| Crystal | Symmetry | Case | Theory | Computed smallest direct gap [eV] | Energy relative to the unstrained cell [meV/atom] | Mean in-plane stress, positive in tension [GPa] | measured |
|---|---|---|---|---|---|---|---|
| stannite Cu$_2$HgGeS$_4$ | I$\bar{4}$2m, tetragonal | +2% equibiaxial strain in (100) | HSE06 | 1.128 | 3.882 | 1.526 | unstrained Cu2HgGeS4 (high-temperature orthorhombic, Pmn21): band gap 1.6 eV |